Computed values

Crystal	System	Method	Remark	IR intensity per cell with the field normal to the surface [km/mol]
otherwise H-saturated Si(110) surface	band of the bend of SiH bonded to three Si (2 modes per cell) at the reacting site after the step SiH2CH3* → SiH* + CH4(g) (at two bonded surface atoms (Si-SiH2CH3 and Si-H)), slab model with a cell area of 1.3 nm²	rev-vdW-DF2	not checked against measurements; the product may have lower forms	3.2
hydroxylated (101) face of α-cristobalite SiO2 with 4.9 OH nm⁻² present as single silanols	band of the Si-O stretch of OH bonded to Si (mixed with the motion of the slab's own bonds; the lower in wavenumber of 2 such; one mode per cell) at the reacting site after the step O-H* + SiMe2(NMe2)2 → O-SiMe2(NMe2)* + HNMe2, slab model with a cell area of 1.6 nm²	DFT (PBEsol)	not checked against measurements; the product may have lower forms	32